First-principles data

r²SCAN predicts that the Co8Mo(101) surface (No. 139) (12.7 Å thick layer) (remark: doubtful) has an electronic DOS in a window of about ±0.2 eV centered on the Fermi energy of 0.976 states/eV per atom, a DOS spin polarization near EF of -26.53 % and a maximum spin magnetic moment on a single atom of 1.955 μB.

SG4 predicts that the Ag5Au6Ge(001) surface (No. 71) (6.1 Å thick layer) has an electronic DOS in a window of about ±0.2 eV centered on the Fermi energy of 0.324 states/eV per atom.

HSE03 predicts that a (10-10) film of CoPt (about 9 Å thick, with Pd for the outermost Pt) has an electronic DOS in a window of about ±0.2 eV centered on the Fermi energy of 0.415 states/eV per atom, a DOS spin polarization near EF of -32.45 % and a maximum spin magnetic moment on a single atom of 2.252 μB.

HSE predicts that the (11-20) surface of CoNi2Zn (R-3m) (6.3 Å film) (remark: doubtful: the run may have ended in a false, metastable or unconverged electronic or spin state) has an electronic DOS in a window of about ±0.2 eV centered on the Fermi energy of 0.265 states/eV per atom, a DOS spin polarization near EF of 9.55 % and a maximum spin magnetic moment on a single atom of 2.358 μB.

r²SCAN predicts that the AgCu3In(001) surface (No. 2) (6.1 Å thick layer) (remark: doubtful) has an electronic DOS in a window of about ±0.2 eV centered on the Fermi energy of 0.366 states/eV per atom.

HSE predicts that a (110)-cut slab of Pt2SrZr (~10 Å thick, indexed on the ordered crystal's axes, outermost Sr replaced by Ca) has an electronic DOS in a window of about ±0.2 eV centered on the Fermi energy of 0.490 states/eV per atom.

GGA-PBEsol gives the AlCa4Zn(110) surface (No. 123) (13.0 Å thick layer) (remark: doubtful) an electronic DOS in a window of about ±0.2 eV centered on the Fermi energy of 0.818 states/eV per atom.

GGA-PBEsol gives the (110) surface of Ir4CoAl5 (P4/mmm) (8.4 Å film) an electronic DOS in a window of about ±0.2 eV centered on the Fermi energy of 0.496 states/eV per atom and a DOS spin polarization near EF of -6.31 %.

r²SCAN predicts that the AgGaSr2(010) surface (No. 38) (9.1 Å thick layer) (remark: doubtful) has an electronic DOS in a window of about ±0.2 eV centered on the Fermi energy of 0.737 states/eV per atom.

r²SCAN predicts that V3Mo3Si2 (R32) has an electronic DOS in a window of about ±0.2 eV centered on the Fermi energy of 0.392 states/eV per atom.

GGA-PBEsol gives the (100) surface of Ti2NbAl5 (I4/mmm) (3.9 Å film) an electronic DOS in a window of about ±0.2 eV centered on the Fermi energy of 1.378 states/eV per atom.

r²SCAN predicts that a (100)-cut slab of Ag4Al3 (~11 Å slab cut parallel to {211} of the cubic parent structure, with Cu occupying the outermost Ag sites) has an electronic DOS in a window of about ±0.2 eV centered on the Fermi energy of 0.346 states/eV per atom.

HSE predicts that the (11-20) surface of NiCu4Al2 (R3m) (6.6 Å film) has an electronic DOS in a window of about ±0.2 eV centered on the Fermi energy of 0.264 states/eV per atom.

HSE06+D3(BJ) gives a freestanding sheet of Se12Ta7 (No. 12) (1L nanosheet) an electronic DOS in a window of about ±0.2 eV centered on the Fermi energy of 0.344 states/eV per atom.

r²SCAN predicts that Bi3InTe4 (No. 139) has an electronic DOS in a window of about ±0.2 eV centered on the Fermi energy of 0.501 states/eV per atom.

HSE12 predicts that the Au5Ba2Ga(100) surface (No. 107) (13.0 Å thick layer) (remark: doubtful: the cells may differ in a second way, such as a distortion that only some of them made, so their differences needn't come from the stated change) has an electronic DOS in a window of about ±0.2 eV centered on the Fermi energy of 0.343 states/eV per atom.

HSE predicts that the Ag7Al3(001) surface (No. 2) (14.0 Å thick layer) has an electronic DOS in a window of about ±0.2 eV centered on the Fermi energy of 0.287 states/eV per atom.

GGA-PBEsol gives the (100) surface of Rb2RuCl4Br2 (I4/mmm) (7.1 Å film) an electronic DOS in a window of about ±0.2 eV centered on the Fermi energy of 0.683 states/eV per atom, a DOS spin polarization near EF of -99.97 % and a maximum spin magnetic moment on a single atom of 1.294 μB.

PBEsol+SOC predicts that the CoPt2(110) surface (No. 141) (4.0 Å thick layer) has an electronic DOS in a window of about ±0.2 eV centered on the Fermi energy of 1.390 states/eV per atom, a maximum spin magnetic moment on a single atom of 2.057 μB and a maximum absolute local orbital moment of 0.104 μB.

rVV10 gives a freestanding sheet of PdPtSeTe3 (No. 156) (1L nanosheet) (remark: doubtful) an electronic DOS in a window of about ±0.2 eV centered on the Fermi energy of 0.636 states/eV per atom.

r2SCAN+SOC predicts that the PdPt4Zr(010) surface (No. 63) (5.9 Å thick layer) has an electronic DOS in a window of about ±0.2 eV centered on the Fermi energy of 0.802 states/eV per atom.

r²SCAN gives the Al2Pt8Rh(001) surface (No. 12) (5.9 Å thick layer) an electronic DOS in a window of about ±0.2 eV centered on the Fermi energy of 0.849 states/eV per atom.

HSE12 gives the (100) surface of Y5CS5 (C2/m) (5.7 Å film) an electronic DOS in a window of about ±0.2 eV centered on the Fermi energy of 0.164 states/eV per atom.

r2SCAN+D3(BJ)+SOC gives potassium hexafluoroplatinate(V) (KPtF6) (No. 166) (remark: doubtful: the average over energy may be far from the value at the Fermi level itself, and can even change the other way) an electronic DOS in a window of about ±0.2 eV centered on the Fermi energy of 0.700 states/eV per atom.

HSEsol predicts that the Mo3Nb2(11-20) surface (No. 166) (9.0 Å thick layer) has an electronic DOS in a window of about ±0.2 eV centered on the Fermi energy of 0.588 states/eV per atom.

HISS gives Mo2C (R-3m) an electronic DOS in a window of about ±0.2 eV centered on the Fermi energy of 0.384 states/eV per atom and an avg. Fermi velocity vF of 7.031 10⁵ m/s.

HSE predicts that the NbSb4V(010) surface (No. 8) (5.4 Å thick layer) has an electronic DOS in a window of about ±0.2 eV centered on the Fermi energy of 0.531 states/eV per atom.

MS-PBEl predicts that the (100) surface of WPd3 (Pmmn) (4.5 Å film) has an electronic DOS in a window of about ±0.2 eV centered on the Fermi energy of 0.712 states/eV per atom.

HSE12s gives the Al5Ni2Ti(100) surface (No. 139) (5.9 Å thick layer) an electronic DOS in a window of about ±0.2 eV centered on the Fermi energy of 0.317 states/eV per atom.

LDA predicts that a freestanding sheet of PtSeTe (No. 164) (3L) has an electronic DOS in a window of about ±0.2 eV centered on the Fermi energy of 0.333 states/eV per atom.

GGA-PBEsol predicts that the Al4GePt(101) surface (No. 123) (6.9 Å thick layer) has an electronic DOS in a window of about ±0.2 eV centered on the Fermi energy of 0.271 states/eV per atom.

SOGGA gives the (110) surface of Ba3Ga2Si4 (C2/m) (7.9 Å film) an electronic DOS in a window of about ±0.2 eV centered on the Fermi energy of 0.451 states/eV per atom.